DFT results

Task: estimate the r2SCAN+U result for Mn(AsF6)2 [I-42d].
Answer: bulk modulus 20 GPa